First-principles data

formula; system; functional; remark; result
In-Ga-Zn oxide (amorphous, 3:2:1 metal atomic ratio); "O atom (bonded to 3 In and 1 Ga; 2.91 Å from the defect) at an O vacancy (charge 0; the missing O was bonded to 2 In and 1 Ga; nearest metals In at 1.7 Å, In at 1.9 Å, Ga at 2.6 Å, Ga at 3.1 Å and Ga at 3.4 Å)"; HSE06 on r²SCAN geometries; "such values missed their lab check; a learned potential made the glass"; quadrupole coupling C_Q of ¹⁷O -1.31 MHz
gallium zinc oxide (amorphous, 5 Ga per 1 Zn); O atom (bonded to 3 Ga at 1.86 to 1.90 Å), defect-free, melt-quenched sample 8; r2SCAN meta-GGA; "such values missed their lab check; a learned potential made the glass"; "quadrupole coupling C_Q of ¹⁷O 5.71 MHz; field-gradient asymmetry η 0.64"